Calculated properties

Formula, Space group, Functional, Elastic stiffness constant C44 [GPa], Poisson's ratio (Voigt–Reuss–Hill average), Aggregate compressional wave velocity V_P [km/s], Transverse wave speed c_T in a polycrystalline solid [km/s], Debye characteristic temperature from elastic data [K]
RbZnP, P4/nmm, PET-OMat-S (machine-learned potential), 14.10, 0.220, 3.369, 2.019, 226.6
Ag2ZnGeTe4, I-42m, MACE-MPA-0 (machine-learned potential), 14.46, 0.366, 2.986, 1.373, 145.4
BaPb2S3, P-3m1, PET-OMat-S (machine-learned potential), 37.29, 0.267, 3.649, 2.058, 221.3
TiNb2Si2, P4/mbm, PET-MAD-S 1.6 (machine-learned potential), 113.0, 0.216, 7.066, 4.253, 560.4